Simulation summary

- isolated neutral Mg–As diatomic system, pair energy minus the sum of the isolated-atom energies, lowest state found: scalar-relativistic CCSD(T) (remark: not checked against measurements) interatomic potential at 0.6 Å 471.3 eV, interatomic potential at 0.7 Å 276.9 eV, interatomic potential at 0.8 Å 164.4 eV, interatomic potential at 0.9 Å 101.6 eV, interatomic potential at 1 Å 65.69 eV, interatomic potential at 1.1 Å 44.26 eV
- H/Si(100)-(2×1) at one H per dimer atom, MoCl5 adsorbed on a full inhibitor layer of butylphosphonic acid (bound by BuPO3H2 + H* → PC4H10O3* + H2; 5.1 per nm²), less one molecule per cell,, 1.18 nm² surface unit cell: HSE06-D3(BJ)//r²SCAN+rVV10 (remark: not checked against measurements; its electronic state is in doubt) molecular adsorption energy (negative if bound) -0.66 eV
- pristine NiAl(110), Br atom (in Br3Si; bonded to Si; one of 2 alike) of reacted SiBr4 (split into Br3Si (on Al and Ni) and Br (on Al and Ni)), surface concentration Γ = 1.08 nm⁻²: PBEsol ΔSCF on r²SCAN+rVV10 geometries (remark: its lab check passed, but had no case like this; other products may be lower) Br 3d5/2 XPS peak position on a Fermi-referenced binding-energy scale calibrated with one measured line 69.25 eV
- bare Ru(0001), reaction AlCl3 → AlCl2* + Cl*, 1.01 nm² cell: r²SCAN+rVV10 Al–Cl separation at the saddle point for the bond that breaks 2.46 Å, lower bound on the imaginary frequency of the transition state 60 cm⁻¹, ZPE(TS) − ZPE(separated reactants) 0.00 eV
- gaseous HfS, name: hafnium monosulfide: binary-encounter-Bethe (BEB) theory on Hartree-Fock orbitals with an ωB97M-V threshold (remark: not checked against measurements; Hartree-Fock's electronic state may differ from DFT's) Maxwellian-averaged ionization rate coefficient at an electron temperature of 2 eV 1.2e-15 m³/s, Maxwellian-averaged ionization rate coefficient at an electron temperature of 3 eV 6.8e-15 m³/s, Maxwellian-averaged ionization rate coefficient at an electron temperature of 5 eV 3e-14 m³/s, Maxwellian-averaged ionization rate coefficient at an electron temperature of 10 eV 1.1e-13 m³/s
- gaseous InMe(NiPr2), name: (diisopropylamido)(methyl)indium: ωB97X-D3(BJ) zero-point vibrational energy 6.271 eV
- the gas-phase dissociation BF2Br → BF2 + Br: r²SCAN-D4//ωB97X-D3(BJ) (remark: not checked against measurements) D_0 4.33 eV
- isolated slab with 8 metal-atom layers built from bulk ferroelectric Pca21 Hf0.5Zr0.5O2 in the (011) orientation, polar axis c, Hf and Zr in alternate planes, at -3% biaxial strain, bare, faces named by its polarization as cut: r²SCAN+rVV10 (remark: not checked against measurements; the film left that phase as it relaxed, and what it became depends on the search; the k-mesh can miss a band edge) ionization energy (IE) of the surface toward which the polarization points 5.93 eV, ionisation potential at the negatively polarised face 5.93 eV, electron affinity of the positive polar surface 2.02 eV, E_vac − E_CBM at the negative polar face 2.02 eV, theoretical band gap E_g (counting any surface states) 3.91 eV
- reaction Al(N(CH3)2)3* → Al(N(CH3)2)2* + N(CH3)2* on Al-terminated Al3Ta(110): r²SCAN+rVV10//rev-vdW-DF2 (remark: the same calculation in rev-vdW-DF2 missed its lab check) reaction barrier measured from the adsorbed reactant 0.80 eV, TS energy vs. gas-phase reactant -2.37 eV
- amorphous-phase In2O3, O atom (bonded to 4 In; 3.79 Å from the defect) at an O vacancy (charge +2; the missing O was bonded to 3 In; nearest metals In at 2.5 Å, In at 2.7 Å, In at 2.8 Å, In at 2.9 Å and In at 3.6 Å): LAK on r²SCAN geometries (remark: such values missed their lab check; a learned potential made the glass) ¹⁷O QCC (C_Q) -2.31 MHz
- AgCl(N2) → Ag(N2) + Cl (gas phase): B2GP-PLYP-D3(BJ)//ωB97X-D3(BJ) (remark: not checked against measurements; a ligand is only loosely held, with no true bond) D_0 3.64 eV
- gas-phase reaction Ir(hfac)(CO)2 → Ir(CF3)(CO)2 + CF3C(O)CHCO, hfac: hexafluoroacetylacetonate: r²SCAN+rVV10//PBE0-D3(BJ) (remark: the same calculation in ωB97M-V missed its lab check on main-group barriers; the saddle lies below the separated products; a bond opens before this saddle, over an unknown barrier) activation enthalpy of an individual reaction step at 298 K 228.9 kJ mol⁻¹
- gas-phase reaction SiH2Br2 + NH3 → SiHBr2(NH2) + H2: PBE0-D3(BJ) (remark: not checked against measurements; the barrier from the reactants' complex may be much higher) one-step barrier height in enthalpy at 298 K with respect to the free reactants 128.6 kJ mol⁻¹, ΔS‡ (298 K, 1 bar), one step, relative to separated reactants -142 J/(mol K)
- Mn-doped monoclinic ZrO2 (P21/c) with Mn on 6.25% of cation sites and charge-compensating vacancies on 3.12% of O sites, no applied stress, one SQS realization with cell contents Zr30Mn2O62: HSE mean static relative permittivity at constant strain 19.0, minimum principal value of the static relative permittivity tensor at fixed strain 16.4, ε_2^S (static, ε_1^S ≤ ε_2^S ≤ ε_3^S, principal values) 19.8, greatest principal value of the static relative permittivity tensor at zero strain change 20.8
- OH-terminated amorphous HfO2 (6.7 OH nm⁻²), surface O atom (bonded to H and Hf, and to Sn of the adsorbate; donating an H bond to O; level with the adsorbate-free surface's top heavy atom) beside intact adsorbed Sn(NMe2)4, surface concentration Γ = 0.84 nm⁻²: PBEsol ΔSCF on r²SCAN+rVV10 geometries (remark: its lab check passed, but had no case like this; one small patch, and a learned potential made the glass; at best metastable, as a reacted form is lower; a bond of the surface opens) O 1s core-level binding energy (CLBE, from the surface's pre-adsorption vacuum level, aligned to one measured peak) 535.59 eV, O 1s core-level shift with respect to the substrate line 1.08 eV
- amorphous InGaZnO4 of low density (4.75 g/cm³), O atom (neighbours Zn at 1.98 Å (which has 4 O), In at 2.05 Å (5 O), In at 2.05 Å (2 O); 3.23 Å from the defect) at an O vacancy holding one H (charge 0; as H on metal; the missing O was bonded to 2 In and 1 Ga; nearest metals Ga at 1.8 Å, In at 2.0 Å, In at 3.0 Å, Zn at 3.1 Å and In at 3.8 Å): HSE06 on r²SCAN geometries (remark: not checked against measurements; a learned potential made the glass; this form is never the stable one in HSE06) A_iso(¹⁷O) -52.9 MHz, smallest-magnitude principal component of the oxygen-17 hyperfine interaction -31.8 MHz, principal ¹⁷O HFCC (middle in magnitude) -33.4 MHz, principal ¹⁷O HFCC (largest in magnitude) -93.6 MHz